First-principles data

When solid Re(C5H4NO)(CO)4 (C5H4NO has SMILES [O-]C=C1C=CC=N1) (P21/c phase, molecular solid, 4 formula units in each primitive cell) is calculated with rev-vdW-DF2 (remark: this method missed its lab check on differences between like compounds; a free molecule wasn't fully relaxed; this functional's sublimation energies depend on the pseudopotentials), the sublimation energy excluding zero-point and thermal contributions is 89.6 kJ mol⁻¹, the molar enthalpy of sublimation at T = 298 K is 84.6 kJ mol⁻¹, the intermolecular cohesive energy (molecules fixed in their crystal conformation) is 91.6 kJ mol⁻¹ and the molecular relaxation energy (gas-phase minimum minus isolated molecule at its crystal geometry) is -2.0 kJ mol⁻¹.

We ran PBEsol on HSE06 geometries on the Zr_Al–Ca_Al complex in α-aluminium oxide [R-3c, #167] (charge +1, spin 1/2, about C1 symmetry, nucleus: Al with 6 O at 1.85 to 1.98 Å, 1.87 Å from the atom with the most spin) (remark: the isotropic part lacks core polarization) and found that its ²⁷Al Fermi contact coupling A_iso is -9.62 MHz and its ²⁷Al anisotropic hyperfine constant b (A∥ = a + 2b) is 0.61 MHz.

We ran r2SCAN+rVV10 on the ligand transfer O* + SF4 → O-SF3* + F*, which hands F to a top Ni atom (originally bonded to 5 O) on unpassivated NiO(100) surface (1.38 nm² surface cell) (remark: not checked against measurements; a lower path may exist) and found that its barrier height measured from the adsorbed state is 0.55 eV, its saddle-point energy relative to the separated reactants is -0.62 eV, its reverse barrier is 0.21 eV and its E_a,overall (largest rise from any state to a later one) is 0.55 eV.

When amorphous Co35Mo65 (melt-quenched, begun with parallel moments) is calculated with DFT (PBEsol) (remark: a learned potential made the glass), the DOS at E_F is 1.1 states/(eV atom).